Calculated properties

AgPt (P4/mmm) by SevenNet-l3i5 (machine-learned potential) (remark: doubtful: the cell and its end members may not have kept one structure) -> ΔH_mix from the Fm-3m end members Ag and Pt 26.14 meV per atom